First-principles data

r²SCAN+rVV10 gives the (001) surface of YPdBi (P4/nmm) a surface energy of 0.7 J/m².